First-principles data

| Crystal | Space group | Theory | Magnetic moment per atom [μ_B/atom] |
|---|---|---|---|
| Ga2 In1 Se4 | Cc | r²SCAN | 0.00 |
| BaSrTi2O6 | Cm | r²SCAN+rVV10 | 0.00 |
| Ag2NiTeO6 | Imma | r²SCAN+U | 0.00 |
| ordered Hg0.75Cd0.25O | P-43m | HSEsol | 0.00 |
| LuWB4 | P6/mmm | HSE | 0.00 |
| Au1 Ba5 O12 P3 | P6_3/m | r²SCAN | 0.00 |
| CaGaC3 | P63/mmc | r²SCAN | 0.00 |
| P2 S1 Si2 | Imm2 | r²SCAN | 0.00 |
| Mg1 N4 Ta3 | Pmma | r²SCAN | 0.00 |
| CuIn3P2Te2 | P-4m2 | r²SCAN+rVV10 | 0.00 |
| Li2 Mg2 Si1 Te1 | R-3m | r²SCAN | 0.00 |
| Ag6 Cd5 La1 | I4_1/a | r²SCAN | 0.00 |
| Ge1 Pt1 Zr1 | P6_3mc | r²SCAN | 0.00 |
| Po2 Te3 | P3_121 | r²SCAN+rVV10 | 0.00 |
| Al1 As4 Cu1 Ge2 | I-4 | HSE | 0.00 |
| In2 Rb1 Se4 Tl1 | P4/nbm | r²SCAN+rVV10 | 0.00 |
| Sc2InN | P63/mmc | r²SCAN | 0.00 |
| ordered ZnSe0.25S0.75 | P-43m | HSE | 0.00 |
| Mg1 O6 Ti1 W1 | R3 | r²SCAN | 0.00 |
| ordered Mg0.75Cd0.25Po | I-42m | r²SCAN+rVV10 | 0.00 |
| Cs3 Hf2 K1 O6 | P2_1/m | r²SCAN | 0.00 |
| LiBeN | P63/mmc | HSE06+D3 | 0.00 |
| As1 Hg1 Ni1 O4 | P-1 | r²SCAN+U | 0.00 |
| Re3 Ti1 W6 | P4/mmm | GGA-PBEsol | 0.00 |